Calculated properties

formula & space group & functional & result & experiment \\
\hline
w-BN & No. 186 & DFT (PBEsol) & a-axis length 2.542 Å; c-axis lattice parameter 4.205 Å; crystal density 3.502 g/cm^3; avg. NN distance r$_{NN}$ 1.560 Å; minimum distance from B to its nearest neighbors 1.560 Å; distance from B to its farthest first-shell neighbor 1.575 Å & a = 2.55, c = 4.213 Å (w-BN, 298 K, X-ray structural analysis), density = 3.48 g/cm³ (wurtzite, 300 K) \\
γ-CuBr & No. 216 & DFT (PBEsol) & a-axis length 5.589 Å; crystal density 5.457 g/cm^3; avg. NN distance r$_{NN}$ 2.420 Å; average nearest-neighbor distance around Br (CN = 4) 2.420 Å & a = 5.69 Å (γ, cubic), density = 5.05 g/cm³ \\
MgGeN$_{2}$ & No. 156 & DFT (PBEsol) & a-axis length 3.209 Å; c-axis lattice parameter 5.369 Å; crystal density 4.333 g/cm^3; avg. NN distance r$_{NN}$ 1.875 Å; minimum distance from Mg to its nearest neighbors 1.987 Å; distance from Mg to its farthest first-shell neighbor 2.148 Å & MgGeN2 (Pna21): density = 4.41 g/cm³ (X-ray density, X-ray powder diffraction) \\
rutile MgF2 & P42/mnm & DFT (PBEsol) & a-axis length 4.641 Å; c-axis lattice parameter 3.064 Å; crystal density 3.135 g/cm^3; avg. NN distance r$_{NN}$ 1.991 Å; minimum distance from F to its nearest neighbors 1.991 Å; distance from F to its farthest first-shell neighbor 2.003 Å & a = 4.62, c = 3.05 Å (rutile), density = 3.18 g/cm³ (Irtran-1) \\